Computed values

We ran transition-state theory on RPBE with r2SCAN+rVV10's prefactor on a single Cu adatom on Cu(110) under 3% biaxial tensile strain (remark: not checked against measurements) and found that its adatom hop rate per path along the second-easiest diffusion direction at 25 °C is 2.4e-05 s⁻¹, its adatom hop rate per path along the second-easiest diffusion direction at 100 °C is 0.065 s⁻¹, its adatom hop rate per path along the second-easiest diffusion direction at 250 °C is 540 s⁻¹ and its adatom hop rate per path along the second-easiest diffusion direction at 400 °C is 79000 s⁻¹.